Calculated properties

- (010)-oriented MnPt2Zn8 surface (space group Immm), 7.0 Å slab: r²SCAN (remark: not the ground state) mean NN distance 2.571 Å, slab thickness between the outermost nuclei 6.003 Å, separation of the closest pair of atoms 2.521 Å
- K2TlFeO4 (space group I-4), Pb-for-Fe substitution, 1 out of 4: r²SCAN (remark: not the ground state) maximum atom-resolved spin moment 3.943 μB
- (110)-oriented rutile VO2 surface (space group P4_2/mnm), 6.4 Å slab: PBEsol+DMFT calculated band gap 0.00 eV; vs measured: bulk VO2 (monoclinic, P21/c): band gap 0.7 eV (low-temperature semiconducting phase)
- Hf5Pt3 (space group I4/mcm), neutral Hf monovacancy (15-fold site), Hf-rich environment, 32 atoms per supercell: PET-OMat-S (machine-learned potential) E_f 2.23 eV
- In8P3As5 (space group R3m), neutral As monovacancy (site 5 of 5), 48 atoms per supercell: LAK (remark: doubtful) net spin magnetic moment per cell 0.333 μB, maximum atom-resolved spin moment 0.079 μB
- (10-11)-oriented Y3Co2 surface (space group P-3m1), 9.8 Å slab: r²SCAN work function 2.94 eV
- (001)-oriented La5RuTe4 surface (space group I4/m), 9.6 Å slab: r²SCAN mean NN distance 2.967 Å, slab thickness between the outermost nuclei 6.691 Å, separation of the closest pair of atoms 2.627 Å
- α-RbN3, Ra-for-Rb substitution, 1 out of 8: DD-RSH-CAM calculated largest energy gap near the Fermi level 6.023 eV, calculated HOMO-LUMO gap 0.000 eV